Simulation summary

optB88-vdW//r2SCAN+rVV10 predicts that the reaction Mo(CO)6 → Mo(CO)5* + CO on β-Si3N4(0001) with 6.0 OH and 6.0 NH per nm² (1.50 nm² cell) (remark: not checked against measurements; the slab has a lower form) has a ΔE_rxn (separated reactants → adsorbed products) of 0.34 eV, a ΔE_rxn (separated reactants → separated products) of 0.48 eV and a ΔE_des (gaseous product) of 0.14 eV.
rev-vdW-DF2 gives a layer of atomic O on the Al-terminated γ-TiAl(110) surface (indices of the four-atom cell, 4.4 O atoms/nm²) (remark: this method missed its lab check on pure metals) a mean adsorption energy per O atom (O taken from gaseous H2O minus H2, negative if exothermic) of -1.98 eV.
a collision-limit estimate on r2SCAN-D4//PBE0-D3(BJ) gives the gas-phase reaction MnCp(CO)2(thf) → MnCp(CO)(thf) + CO (thf: tetrahydrofuran) (remark: not checked against measurements; a ground state's spin is unsure) an upper-bound log10 k(p→∞) at 200 °C, with k in s⁻¹ of -3.7, an upper-bound log10 k(p→∞) at 300 °C, with k in s⁻¹ of 0.6 and an upper-bound log10 k(p→∞) at 400 °C, with k in s⁻¹ of 3.6.
PBE0-D3(BJ)//ωB97X-D3(BJ) predicts that the gas-phase dissociative electron attachment e⁻ + SiF3(StBu) → SiF2(StBu)⁻ + F (remark: not checked against measurements) has a minimum energy thermochemically required for the reaction at 0 K of 4.52 eV.
HSE06 gives orthorhombic Pd3B in Pnma, orthorhombic (after r2SCAN structural relaxation, unit cell with c < a < b) an areal ballistic conductance for transport normal to the (111) plane of 0.572 ×10¹⁵ S/m².
rev-vdW-DF2//r2SCAN+rVV10 gives GeH4 on Si(100)-(2×1) with each dimer atom capped by a single Cl (undissociated, 0.85 molecules/nm²) (remark: not checked against measurements) a ΔE_ads (negative means binding) of -0.13 eV.
PBEsol predicts that P_Ni at the Σ5 (210)[001] STGB of CsCl-type NiAl (1 solute atom per 0.73 nm²) (remark: not checked against measurements) has a Rice-Wang change in work of separation per solute atom, solute at its most stable site on either fracture surface (negative if embrittling) of -2.03 eV.
r2SCAN+rVV10 gives HfO2, polar orthorhombic phase (Pca21) ((011) thin film under -3% epitaxial strain, equal biaxial, single-domain, Cartesian 1 along the longest lattice vector, 3 along +P with fluorite as the zero of polarization) (remark: not checked against measurements) a piezoelectric tensor component e33 of -1.61 C/m², a piezoelectric tensor component e31 of -0.81 C/m², a piezoelectric tensor component e32 of -1.24 C/m², a piezoelectric tensor component e15 of 0.05 C/m² and a piezoelectric tensor component e24 of 0.91 C/m².
r2SCAN with semicore states gives an O atom (bonded to 1 Ga and 3 Zn at 1.88 to 2.13 Å) in amorphous InGaZnO4 (cooled at 3 K/ps) (defect-free, quenched sample 1) (remark: such values missed their lab check; a learned potential made the glass) an electric quadrupole coupling constant C_Q of the O-17 nucleus of 2.31 MHz.
r2SCAN+rVV10 gives SnI4 adsorbed on α-cristobalite SiO2(101) with 4.9 single silanols per nm² (coverage 0.61 per nm², intact) (remark: this method missed its lab check) a ΔE_ads (negative means binding) of -0.70 eV.
RPBE ΔSCF on r2SCAN+rVV10 geometries gives a Cl atom (in ClH2Si; bonded to Si) of reacted SiH2Cl2 (split into ClH2Si (on O) and Cl (on Mo)) on O(2×1)/Mo(110) with threefold-hollow adsorption at θ_O = 0.5 (adsorption density 0.89 nm⁻²) (remark: its lab check passed, but had no case like this; other products may be lower) an EB(Cl 2p3/2) (EF = 0, calibrated to one experimental line) of 200.07 eV.
rev-vdW-DF2 gives the reaction Si(CH3)2(OCH(CH2N(CH3)2)(CH3))* → Si(CH3)(OCH(CH2N(CH3)2)(CH3))* + CH3* on Cu(111) (remark: not checked against measurements) an energy of reaction with all species adsorbed separately of 0.75 eV.
rev-vdW-DF2 on r2SCAN+rVV10 geometries gives one Ar atom in a-SiBCN containing 8 at.% H (Si28B24N54C8H10 cell) (lowest-energy site in one cell, centered 3.04 Å from the nearest atom of the pristine glass, shortest contact Ar–H 3.03 Å) (remark: not checked against measurements; the glass is a bond-switching model) an energy of solution from the gas phase (negative if energetically favourable) of -0.28 eV.
ωB97X-D3(BJ) predicts that gaseous ZnH(NH2)⁻ (doublet, anion of: amidohydridozinc) (remark: more diffuse functions might bind the anion more; the ion is at best metastable) has a vibrational zero-point energy of 0.773 eV, a lowest harmonic frequency of 235 cm⁻¹ and a harmonic wavenumber of the highest-frequency mode of 3625 cm⁻¹.
optB88-vdW//rev-vdW-DF2 predicts that CH3C(O)2CHC(CH)O* + O* -> CH3C(O)2CC(CH)O* + OH* on Ru (10-15) (remark: the same calculation in rev-vdW-DF2 missed its lab check) has a ΔE‡ from the separately adsorbed reactants of 1.85 eV.
r2SCAN predicts that a B dopant on an O site in anatase (TiO2) has a Q_Bader(B), q = +5 of 2.43 e.